Simulation summary

CrHf2N3 (Immm)
functional: vdW-DF-C09
computed energy gap: 0.00 eV

gamma-indium monoselenide
functional: SOGGA11-X
computed energy gap: 2.54 eV
measured: band gap = 1.32 eV (rhombohedral, indirect)

LaS2Sc (P4/mmm)
functional: HSEsol
computed energy gap: 0.00 eV

Zr4GaN3 (Pm-3m)
functional: SCAN
computed energy gap: 0.00 eV

AgNb5 (Cmmm), +3% uniaxial deformation along [100]
functional: hybrid DFT (HSE06)
computed energy gap: 0.00 eV

LiRhS2 (P-3m1), shear strain of +4.5% between the [0001] and [1-100] directions
functional: DD-r²SCANH+SOC
computed energy gap: 1.62 eV

In2Pb (C2/m)
functional: hybrid DFT (HSE06)
computed energy gap: 0.00 eV

Mg2SeTe (P3m1)
functional: WC
computed energy gap: 1.68 eV

Cl2H2K3NaO2 (Pm)
functional: hybrid DFT (HSE06)
computed energy gap: 5.43 eV

AsS2Sc3 (C2/m)
functional: DFT (r2SCAN)
computed energy gap: 0.00 eV

CHfSeZr (P6_3mc)
functional: rev-vdW-DF2
computed energy gap: 0.00 eV

Cs2SeCl4Br2 (I4/mmm), +3% biaxial strain in the (001) plane
functional: DFT-PBEsol
computed energy gap: 2.18 eV

S3Sb2Sc2SeTe2 (Cm)
functional: PBE0
computed energy gap: 1.79 eV

cadmium indate (CdIn2O4) (P-42m)
functional: hybrid DFT (HSE06)
computed energy gap: 2.17 eV

Tl2SBr6 (Fm-3m)
functional: hybrid DFT (HSE06)
computed energy gap: 2.23 eV

Sr3Al2O6 (I4/mmm)
functional: B3PW91
computed energy gap: 3.94 eV
measured: Sr3Al2O6 (Pa-3): band gap = 6.3 eV

NaCuHgSnS4 (I-4), on the lattice of AgCuHgSnS4
functional: DFT (r2SCAN)
computed energy gap: 0.54 eV

AcCsF4 (P4/mmm), +3% strain along [001], no Poisson relaxation
functional: hybrid DFT (HSE06)
computed energy gap: 7.79 eV

TiZn2Zr (Fm-3m)
functional: PBEsol+DMFT
computed energy gap: 0.00 eV

titanium(IV) nitride (Ti3N4) (R-3m)
functional: TASK
computed energy gap: 0.19 eV
measured: Ti3N4 (phase not stated): optical gap = 0.93 eV

CoGa4Ge4Ni3 (I-42m), -2.4% uniaxial deformation along [110]
functional: r²SCAN+rVV10
computed energy gap: 0.00 eV

BiNi2PTe2 (Pm)
functional: BEEF-vdW
computed energy gap: 0.00 eV

SSe6Ta2TeW2 (Cm)
functional: HSE06+D3(BJ)
computed energy gap: 0.00 eV

AsTaY (I4/mmm), +0.75% (001) biaxial strain
functional: HSEsol
computed energy gap: 0.00 eV

CLaSi2W2 (P4/mmm)
functional: HISS+SOC
computed energy gap: 0.00 eV

S2Se4Sn2Zr (P3m1), +1.2% uniaxial deformation along [0001]
functional: HSEsol
computed energy gap: 1.14 eV

Au3BiS4 (I-42m)
functional: hybrid DFT (HSE06)
computed energy gap: 0.00 eV

CInTi2 MAX phase, +1.2% (10-10) biaxial strain
functional: rev-vdW-DF2
computed energy gap: 0.00 eV
measured: unstrained CInTi2 (P63/mmc): band gap = 0 eV (a metal, no gap)

BaSr7Sn16 (Pm)
functional: hybrid DFT (HSE06)
remark: doubtful: the cells may differ in a second way, such as a distortion that only some of them made, so their differences needn't come from the stated change
computed energy gap: 0.00 eV

Al4NP2Sb (P-4m2), -1.6% (110) biaxial strain
functional: DFT-PBEsol
computed energy gap: 0.16 eV

HfMo4Ta (P-3m1), with the lattice vectors of TaNbMo4
functional: hybrid DFT (HSE06)
computed energy gap: 0.00 eV

Ag4Pd4Ge (I4/mmm)
functional: HSE12s
computed energy gap: 0.00 eV